| compound | symmetry | system | functional | remark | result |
|---|---|---|---|---|---|
| Ti2MoPt | Fm-3m | on the lattice of Hf2MoPt | LDA | - | calculated E_gap 0.00 eV |
| rhombohedral Cd1 Mg1 Te2 | R3m | uniaxial strain ε = -1% along [0001] | r2SCAN | - | energy relative to the unstrained structure 0.568 meV atom⁻¹; uniaxial stress σ (positive in tension) -0.486 GPa |
| triclinic Ga4 Se3 Te3 | P1 | pressure: 6 GPa | HISS | - | calculated E_gap 2.05 eV |
| hexagonal Al3 Ti2 Zn1 | P6₃/mmc | - | HSE06 | - | enthalpy of formation -0.36 eV atom⁻¹ |
| tetragonal Mg2 Pt1 Sn1 | P4/mmm | - | PBEsol | - | softest optical mode frequency at q = 0 (negative if unstable) 57.49 cm-1 |
| monoclinic Ga3 S1 Se1 | P2/m | - | LDA | - | enthalpy of formation -0.40 eV atom⁻¹ |
| monoclinic Ga1 Mo1 O3 | P2₁/m | - | LDA | not the ground state | total magnetic moment per atom 0.00 Bohr magnetons per atom |
| hexagonal Rh6 Ta1 W1 | P-6m2 | - | r2SCAN+SOC | - | cell volume per atom 14.2 Å3/atom |
| CrSnO2 | P63/mmc | -0.75% biaxial strain in the (11-20) plane | HISS | - | cell volume per atom 13.0 Å3/atom |
| tetragonal N8 Sc5 Y3 | P4mm | - | r2SCAN+D3(BJ)-ATM | - | orientationally averaged effective hole mass (harmonic average) 0.430 m₀ |
| rhombohedral Mg2 Se1 Te1 | R-3m | (0001)-plane biaxial strain: -1.6% | PET-OMAD-S (machine-learned potential) | - | cell volume per atom 22.4 Å3/atom |
| orthorhombic B2 Nb1 W1 | Amm2 | - | r2SCAN | - | lattice constant a 3.124 Å; unit cell dimension b 3.229 Å; lattice parameter c 8.587 Å; D_calc 11.44 g cm⁻³; average nearest-neighbor distance ⟨d_NN⟩ 2.115 Å |